| Crystal | Space group | Case | Method | Remark | Result |
|---|---|---|---|---|---|
| Eu2CuAu3Ge4 | C222 | - | SevenNet-l3i5 (machine-learned potential) | - | highest zone-centre vibration of the computed cell 193.8 cm⁻¹; energy of mixing from EuCu2Ge2 and EuAu2Ge2 in the I4/mmm structure -1.583 meV/atom |
| Be2SnSiP4 | I-4 | Au substituting for Be (site 1 of 2), 1 in 10 | TM | doubtful: the moment doesn't fit the electron count, so bands are partly filled on this k-mesh | net spin moment of the cell 0.851 μB; largest spin moment on one atom 0.127 μB |
| V4Mo5(110) | I4/mmm | 6.5 Å film | HSE06 | - | density of states within about 0.2 eV of the Fermi level 0.869 states/eV per atom |
| Hf3MoC4 | P-1 | Si(C) (next to 5 Hf and 1 Mo), 1 in 16 | HSE06 | - | substitution energy 3.36 eV |
| Nb2NiAl3 | R-3m | - | r2SCAN | - | volume 14.8 Å³ per atom |
| AgCuF6(11-20) | R-3 | 13.1 Å film | HSE06 | doubtful: it includes the strain energy of another functional's geometry | surface energy 0.55 J/m² |
| Yb4H4Br3Cl | I4mm | - | r2SCAN | - | electron effective mass 0.57 electron masses |
| GaAl2AsSb2(100) | I-4m2 | 6.4 Å film | PBEsol+D3(BJ) | doubtful: it includes the strain energy of another functional's geometry | surface energy 0.92 J/m² |
| YbPdPb | P-62m | Au substituting for Pd (next to 3 Pb and 6 Yb), 11.1% Au | PBEsol | doubtful: the average over energy may be far from the value at the Fermi level itself, and can even change the other way | density of states within about 0.4 eV of the Fermi level 4.302 states/eV per atom |
| LiF2H | P63/mmc | v(H)⁰, 32-atom cell, from the pure elements | PBEsol | - | formation energy 4.16 eV |
| SrPtAuAl5 | Imm2 | (100) surface, 4.1 Å film | r2SCAN | - | work function 3.72 eV |
| PbSe2(100) | I4/mcm | 9.6 Å film | HISS+SOC | - | ionization energy 5.11 eV |
| PtNiZn3(110) | C2/c | 8.2 Å film | r²SCAN+rVV10 | - | density of states within about 0.2 eV of the Fermi level 0.352 states/eV per atom |
| HfOsP | P31m | Se(P) (next to 6 Hf and 3 Os), 1 in 9 | r2SCAN | - | lattice constant a 6.392 Å; lattice constant c 3.853 Å; mean distance from the doped site to its 9 nearest neighbours 2.691 Å; change in volume per atom 0.973 % |
| ordered Hg0.5Zn0.5S0.75Se0.25(010) | Cm | 10.0 Å film | WC | - | ionization energy 5.60 eV |
| CaPtGa2 | - | (010) film, about 10 Å thick, with Sr for the outermost Ca | PBEsol | - | density of states within about 0.2 eV of the Fermi level 0.474 states/eV per atom |
| ZrCoPt2 | I4/mmm | v(Zr)⁰, 36-atom cell, from the pure elements | PBEsol | - | formation energy 5.08 eV |
| Co3Ga2Al2 | R-3m | - | PBEsol | - | bulk modulus 161 GPa |
| PbBiO2Cl(110) | Cmcm | 10.2 Å film | OFR2 | - | electron affinity 2.87 eV |
| Ba3SiO5 | I4/mcm | Mg(Si), 1 in 4 | r²SCAN+rVV10 | - | theoretical widest gap near the Fermi level 4.162 eV; theoretical gap between filled and empty levels 0.000 eV |
| TiCoAl(001) | Cmcm | 4.0 Å film | PBEsol | - | density of states within about 0.2 eV of the Fermi level 1.281 states/eV per atom |
| NaLaHf2O6 | Imm2 | neutral La-on-Hf antisite, 30-atom cell | HSE06 | - | mean outward shift of the defect site's first shell of neighbours 0.167 Å; largest shift of a host atom 1.112 Å |
| MgScPt4Si2 | Amm2 | v(Si)⁰ (6-fold site), 24-atom cell | mBEEF | - | density of states within about 0.4 eV of the Fermi level 0.379 states/eV per atom |
| Fe2RuB3 | R32 | - | PBEsol | - | density of states within about 0.4 eV of the Fermi level 0.456 states/eV per atom; energy of mixing from RuB and FeB in the P-6m2 structure 36.55 meV/atom |